Computed values

methylated amorphous SiO2 (a model of SiOCH), with 2.8 Si-CH3 and 1.4 OH per nm², reaction acetone → C3H6O(CH3)* (in which the surface's Si-C bond parts, with what it took from the surface in brackets), 1.45 nm² cell | r2SCAN+rVV10 (remark: one patch of a glass that a learned potential made; the slab may have a lower form) | partial charge of the reacting Si atom at the transition state from Bader analysis 3.22 e | partial charge of the reacting O atom at the transition state from Bader analysis -1.37 e